Compound, Space group, Method, Result
Zr2VZnN, #123, r2SCAN, nearest neighbours (V–N) 1.95 Å; nearest neighbours (Zr–N) 2.24 Å; nearest neighbours (Zr–Zn) 2.97 Å
CsPb2InCl8, #2, r²SCAN+rVV10, nearest neighbours (In–Cl) 2.48 Å; nearest neighbours (Pb–Cl) 2.74 Å; nearest neighbours (Cs–Cl) 3.49 Å
VRuIr, #63, r2SCAN, nearest neighbours (V–Ir) 2.62 Å; nearest neighbours (Ru–Ru) 2.63 Å
ScWFe, Imma, r2SCAN, nearest neighbours (W–Fe) 2.59 Å; nearest neighbours (Sc–Fe) 3.01 Å
CuMg14ZnO16, P4/mmm, r2SCAN, nearest neighbours (Mg–O) 2.08 Å; nearest neighbours (Cu–O) 2.10 Å; nearest neighbours (Zn–O) 2.10 Å
Ca2LaMgN, #123, r²SCAN+rVV10, nearest neighbours (La–N) 2.50 Å; nearest neighbours (Ca–N) 2.55 Å; nearest neighbours (Ca–Mg) 3.57 Å
MnPO4, P-1, r²SCAN+U, nearest neighbours (P–O) 1.50 Å; nearest neighbours (Mn–O) 1.86 Å
CaBi7Ti6O24, #1, r2SCAN, nearest neighbours (Ti–O) 1.73 Å; nearest neighbours (Bi–O) 2.19 Å; nearest neighbours (Ca–O) 2.35 Å